First-principles data

formula & symmetry & case & functional & remark & E_surf [J m-2] \\
\hline
hexagonal Y2CS & P6_3/mmc, no. 194 & (11-20) surface, 9.2 Å film & r2SCAN+rVV10 & doubtful: it includes the strain energy of another functional's geometry & 1.82 \\
trigonal Al3Cu2Ag3 & P3m1, no. 156 & (11-20) surface, 4.3 Å film & PET-MAD-S 1.6 (machine-learned potential) & - & 1.19 \\
rhombohedral AlFeMnMoV & R3m, no. 160 & (11-20) surface, 6.1 Å film & DFT (PBEsol) & - & 2.91 \\
AuAg2S2 & I4/mmm & (101) surface, 10.8 Å film & hybrid DFT (HSE06) & doubtful: it includes the strain energy of another functional's geometry & 0.32 \\
orthorhombic WYN3 & Ama2, no. 40 & (010) surface, 21.7 Å film & vdW-DF-C09 & doubtful: it includes the strain energy of another functional's geometry & 1.29 \\
PbHg4Se5 & Imm2 & (100) surface, 6.6 Å film & DFT (PBEsol) & - & 0.20 \\
monoclinic Mo3Zr2Si4 & P2_1/c, no. 14 & (010) surface, 10.1 Å film & MACE-MPA-0 (machine-learned potential) & - & 2.39 \\
monoclinic Sn2Au3Pd2 & C2/m, no. 12 & (100) surface, 9.2 Å film & hybrid DFT (HSE06) & doubtful: it includes the strain energy of another functional's geometry & 0.88 \\
tetragonal Cr5V4 & I4/mmm, no. 139 & (110) surface, 18.3 Å film & mBEEF & doubtful: it includes the strain energy of another functional's geometry & 2.98 \\
hexagonal GaCuMn & P-62m, no. 189 & (10-10) surface, 20.1 Å film & mBEEF & doubtful: it includes the strain energy of another functional's geometry & 1.26 \\
CaInF6 & Fm-3m & (001) surface, 8.6 Å film & PET-MAD-S 1.6 (machine-learned potential) & - & 0.35 \\
La2Ni2Ga & Cmmm & (110) surface, 11.3 Å film & DFT (r2SCAN) & - & 1.18 \\
rhombohedral NiBaF6 & R-3m, no. 166 & (11-20) surface, 11.0 Å film & HISS+SOC & doubtful: it includes the strain energy of another functional's geometry & 0.24 \\
RbVO3 & Pbcm & (010) surface, 11.3 Å film & BLYP & doubtful: it includes the strain energy of another functional's geometry & 0.15 \\
monoclinic Hf5C4N & C2/m, no. 12 & (110) surface, 12.3 Å film & hybrid DFT (HSE06) & doubtful: it includes the strain energy of another functional's geometry & 3.83 \\
CdSiP2 chalcopyrite & - & (110) surface, 14.0 Å film & DFT (PBEsol) & - & 0.81 \\
tetragonal SnInZn2Ba & P4/nmm, no. 129 & (100) surface, 7.0 Å film & vdW-DF-C09 & doubtful: it includes the strain energy of another functional's geometry & 1.04 \\
tetragonal SnPt2MgSr & I-4m2, no. 119 & (100) surface, 4.3 Å film & PET-MAD-S 1.6 (machine-learned potential) & - & 0.99 \\
tetragonal Nb4TiGe3 & I4/mcm, no. 140 & (100) surface, 10.1 Å film & PET-OMAD-S (machine-learned potential) & - & 2.36 \\
tetragonal Co5NbSc4 & P4/mmm, no. 123 & (110) surface, 8.7 Å film & hybrid DFT (HSE06) & doubtful: it includes the strain energy of another functional's geometry & 1.92 \\
tetragonal RuGeSi & P4/nmm, no. 129 & (001) surface, 10.7 Å film & vdW-DF2 & doubtful: it includes the strain energy of another functional's geometry & 0.46 \\
rhombohedral ScYLa2 & R3m, no. 160 & (11-20) surface, 7.0 Å film & hybrid DFT (HSE06) & doubtful: it includes the strain energy of another functional's geometry & 0.86 \\
hexagonal CuCoRu2 & P-6m2, no. 187 & (11-20) surface, 7.8 Å film & hybrid DFT (HSE06) & doubtful: it includes the strain energy of another functional's geometry & 1.74 \\
rhombohedral HgGe2S2 & R-3m, no. 166 & (11-20) surface, 5.4 Å film & SCAN+rVV10 & doubtful: it includes the strain energy of another functional's geometry & 0.37 \\